DFT (LDA) run on InGaSTe (Fmmm), at 4 GPa finished: calculated band-gap energy = 0.00 eV
DFT-PBEsol run on Se4SiZr (P-4m2, No. 115), at 1 GPa finished: calculated band-gap energy = 0.00 eV
DFT-PBEsol run on cubic antiperovskite Cu3NPd, biaxially strained by +3% in the (110) plane, cell otherwise fixed finished: calculated band-gap energy = 0.00 eV
revPBE+D3(BJ) run on Ga2SSe (P-3m1, No. 164) finished: calculated band-gap energy = 1.24 eV